Simulation summary

When oxygen vacancy (V_O) close to the interface between amorphous SiO2 and amorphous InGaZnO4 (2.2 Å into the amorphous InGaZnO4 from interface 2, total charge 0, reaction: the O vacancy + H2 → 2 H on its cations) is calculated with r2SCAN+rVV10 + transition-state theory with a kT/h prefactor (remark: one path at one site in one model; an end point may not be fully relaxed; not checked against measurements), the decadic logarithm of the forward rate constant in 1/s, corrected for zero-point energy, at 125 °C is 3.1 and the decadic logarithm of the forward rate constant in 1/s, corrected for zero-point energy, at 400 °C is 7.4.

We ran HSE06 + transition-state theory with a kT/h prefactor on a regular Si-N bond near the interface of nitrided SiO2 on Si(001) (1.5 Å into the amorphous SiO2 from interface 1, total charge 0, reaction: Si-N + H2 → Si-H + H-N) (remark: one path at one site in one model; may include a change elsewhere in the stack; the reactants have a lower arrangement; not checked against measurements) and found that its decadic logarithm of the forward rate constant in 1/s, corrected for zero-point energy, at 125 °C is -12.2 and its decadic logarithm of the forward rate constant in 1/s, corrected for zero-point energy, at 400 °C is -1.7.

We ran LC-ωPBE + transition-state theory with a kT/h prefactor on a near-interface C dangling bond (top-layer C_Si, three C–C back bonds) in model 4 of polar-face 4H-SiC/SiO2 (0.9 Å into the 4H-SiC from interface 1, the Si face, (0001), of 4H-SiC against SiO2, total charge 0, reaction: C• + HF → C-F + H) (remark: one path at one site in one model; not checked against measurements) and found that its decadic logarithm of the forward rate constant in 1/s, corrected for zero-point energy, at 125 °C is -19.8, its decadic logarithm of the forward rate constant in 1/s, corrected for zero-point energy, at 400 °C is -6.2, its zero-point-corrected log10 of the reverse reaction rate in s⁻¹ at 125 °C is -2.9 and its zero-point-corrected log10 of the reverse reaction rate in s⁻¹ at 400 °C is 3.8.

When the •Si≡Si_2O defect in the near-interface region of HfO2/SiO2 on (001)-oriented Si (structural model 2) (0.5 Å into the Si from interface 1, the upper (001) face of Si against SiO2, total charge 0, reaction: Si• + H2 → Si-H + H) is calculated with HSE06 + transition-state theory with a kT/h prefactor (remark: one path at one site in one model; the released atom ends up bonded, not free; this method missed its lab check), the decadic logarithm of the forward rate constant in 1/s, corrected for zero-point energy, at 125 °C is 2.8, the decadic logarithm of the forward rate constant in 1/s, corrected for zero-point energy, at 400 °C is 7.2, the zero-point-corrected log10 of the reverse reaction rate in s⁻¹ at 125 °C is -8.5 and the zero-point-corrected log10 of the reverse reaction rate in s⁻¹ at 400 °C is 0.4.